Simulation summary

1. orthorhombic Ge2 Sn3 (space group Imma): LDA (remark: doubtful: it includes the strain energy of another functional's geometry) enthalpy of formation 0.05 eV/atom
2. Sc2HfCu (space group P4/mmm): MS2 (remark: doubtful: it includes the strain energy of another functional's geometry) enthalpy of formation -0.09 eV/atom
3. tetragonal Ag2 Au2 La1 (space group I4/mmm): PBEsol enthalpy of formation -0.41 eV/atom
4. monoclinic Br2 Ca2 Cl1 O2 (space group Cm): LDA enthalpy of formation -2.06 eV/atom